DFT results

[WC] PdMnGe (space group P6̄2m, no. 189): N(E) within ~0.4 eV of E_F = 0.412 states/eV per atom, spin polarization around the Fermi energy = -43.15 %, maximum site-projected spin moment = 3.422 μB
[DFT-PBEsol] orthorhombic PtSi, (001) facet, 15.0 Å film: theoretical band gap = 0.0 eV; vs lab value: bulk PtSi (B31, Pnma): band gap = 0 eV (a metal, no gap)
[GFN1-xTB (tight binding)] SnGeSi4N8 (space group Pm): theoretical largest gap near E_F = 1.676 eV, theoretical energy separation between the highest filled and lowest empty states = 1.676 eV
[DFT-PBEsol] Ni₂BaAs₂ (space group C2/m, no. 12), (001) facet, 7.8 Å film: N(E) within ~0.2 eV of E_F = 0.562 states/eV per atom
[DFT-PBEsol] ferroelectric TaLiO₃ (space group R3c, no. 161), (112̄0) facet, 10.3 Å film: mean nearest-neighbour distance = 1.896 angstrom, extent of the slab's atomic coordinates along the surface normal = 9.689 angstrom, smallest interatomic separation = 1.795 angstrom
[RPBE] Ga₂Te₃ (space group R3̄m, no. 166): N(E) within ~0.2 eV of E_F = 0.309 states/eV per atom
[BLYP] MoSSe (space group C2/m), sheet, 2 layers: reciprocal of the direction-averaged inverse hole effective mass = 1.185 m_e
[PBE+D3(BJ)] As₄Sb₄Se₅STe₆ (space group P1̄, no. 2): mixing energy relative to As₂Sb₂S₃Te₃ and As₂Sb₂Se₃Te₃ in the C2/m structure = 2.240 meV/atom
[DFT-PBEsol] spinel ZnIn2O4 (space group Fd-3m) (remark: doubtful): static k value = 11
[PBE0@PBE] α-Rh₂O₃, (0001) facet, 9.2 Å film: theoretical band gap = 2.4 eV; vs lab value: bulk Rh2O3 (corundum, R-3c): optical gap = 1.22 eV (298 K, indirect, reflectance)
[DFT (r2SCAN)] Ni₂HfSb (space group P6₃/mmc, no. 194), point defect Nb_Hf, 25% Nb: N(E) within ~0.4 eV of E_F = 0.506 states/eV per atom
[DFT (r2SCAN)] LuCoGa5 (space group P4/mmm), Sn substituting for Ga (3-fold site), 1 in 20: substitution energy E_sub = 0.8 eV
[DFT-PBEsol] SnCdNa₂S₄ (space group I4̄2m, no. 121), (001) facet, 6.6 Å film: surface energy σ = 0.7 J/m2
[DFT (r2SCAN)] HfCo₂Si₂ (space group I4/mmm, no. 139), (100) facet, 3.7 Å film: surface energy σ = 2.6 J/m2
[PBE+D3(BJ)] NbGaS₂Se₂ (space group Pm, no. 6), freestanding sheet, 2 layers: mean nearest-neighbour distance = 2.437 angstrom, out-of-plane distance between the outermost atoms = 9.004 angstrom, avg. interlayer spacing = 5.876 angstrom
[DFT-PBE] AlInAsSb (space group R3m, no. 160), neutral point defect As_Sb, 28-atom cell: theoretical energy separation between the highest filled and lowest empty states = 0.000 eV